[rev-vdW-DF2] reaction Zr(CH3NCH2)* → Zr* + CH3NCH2* on Al-terminated D023-ZrAl3(110): Zr-N distance in the transition state (breaking bond) = 3.55 Å, magnitude of the transition state's imaginary frequency (rigid slab) = 65 cm-1, net Bader charge on the adsorbate in the transition state = -0.80 e, zero-point correction to the forward barrier = -0.01 eV